First-principles data

Q: What does HSE06 on r²SCAN geometries give for an O atom (bonded to 2 In, 1 Ga and 1 Zn; 2.62 Å from the defect) at an O vacancy holding one H (charge -1; as H on metal; the missing O was bonded to 2 In and 1 Zn; nearest metals In at 1.9 Å, In at 2.0 Å, In at 2.6 Å, Ga at 3.2 Å and Ga at 3.3 Å) in InGaZnO4 quenched into the amorphous state at 270 K ps⁻¹ (remark: such values missed their lab check; a learned potential made the glass; metals trap two of the electrons, and in HSE06 such forms are almost never as stable as charge +1; includes a lasting rearrangement of the glass)?
A: The NQCC C_Q for ¹⁷O is 2.96 MHz.